First-principles data

HfTi4NbC6 [P3m1] by WC -> calculated E_gap 0.00 eV
SnPbSi6 [R3m], on the lattice of SnGeSi6 by LDA -> calculated E_gap 0.00 eV
Mg4ZrSnSi2N8 [P1] by PBE -> calculated E_gap 2.68 eV
lead(IV) fluoride (PbF4) [No. 139], keeping the SnF4 lattice by HSEsol -> calculated E_gap 3.54 eV
ordered CsCl0.6Br0.4 [No. 65], +2% [010] uniaxial strain, lateral dimensions fixed by PBEsol -> calculated E_gap 4.58 eV
LiNa2SbI6 [P4/m], on the lattice of LiAg2SbI6 by HSE06 -> calculated E_gap 0.47 eV
MoTe4Br [No. 2], P = 2 GPa by PBE0@PBE -> calculated E_gap 1.71 eV
Ga3In2ScN6 [No. 157] by r2SCAN -> calculated E_gap 1.89 eV
NbTaLi2O6 [No. 148], under uniaxial strain of +1.5% in the [0001] direction by PBE -> calculated E_gap 2.75 eV
Zn7S4Se3 [No. 160], (0001) in-plane biaxial strain of +2.4% by PW91 -> calculated E_gap 1.37 eV
VZrSe4 [P-6m2] by rev-vdW-DF2 -> calculated E_gap 0.00 eV
Mg4GeSiO8 [No. 216], keeping the Mg4SnSiO8 lattice by PBE0 -> calculated E_gap 5.99 eV
Bi3SbTe6 [Pm] by HSE06@PBE -> calculated E_gap 0.46 eV
In2Ge2O5 [No. 164], keeping the Sc2Ge2O5 lattice by PBE -> calculated E_gap 0.56 eV
AlSc2N3 [No. 164] by HSE06 -> calculated E_gap 1.32 eV
H2MnO2, two-dimensional crystal, +1% equibiaxial in-plane strain by HSE06 -> calculated E_gap 1.90 eV